Simulation summary

The reaction O-H* + BuCHCH2 → O-(BuCHCH2·H)* (BuCHCH2 = 1-hexene) on methyl-terminated amorphous SiO₂ with residual OH (2.8 Si-CH₃ and 1.4 OH per nm²), a model of SiOCH (in-plane cell area 1.45 nm²) was studied in optB88-vdW//r2SCAN+rVV10 (remark: r2SCAN+rVV10 missed its lab check on barriers; one patch of a glass that a learned potential made; the slab may have a lower form), where its barrier height measured from the adsorbed state equals 1.75 eV and its ΔE‡ relative to the separated reactants equals 0.89 eV.